KIrAs [P4/nmm]
functional: DFT (r2SCAN)
theoretical density: 5.91 g cm⁻³
formation energy with respect to competing phases: 13 meV per atom
atomisation energy per atom: 4.08 eV/atom
N(E_F): 0.51 per eV per atom

CuGaS2 [P21/m]
functional: r²SCAN+rVV10
theoretical density: 4.19 g cm⁻³
formation energy with respect to competing phases: 237 meV per atom
atomisation energy per atom: 3.81 eV/atom
expt.: CuGaS2 (chalcopyrite, I-42d): density = 4.35 g/cm³

orthorhombic nickel monosilicide [#59]
functional: DFT (r2SCAN)
theoretical density: 6.37 g cm⁻³
atomisation energy per atom: 5.07 eV/atom
N(E_F): 0.252 per eV per atom
expt.: NiSi (orthorhombic, Pnma): density = 5.92 g/cm³ (theoretical density)

hexagonal BaHgSi [#194]
functional: DFT (r2SCAN)
theoretical density: 6.90 g cm⁻³
formation energy with respect to competing phases: 25 meV per atom
atomisation energy per atom: 2.88 eV/atom
N(E_F): 0.19 per eV per atom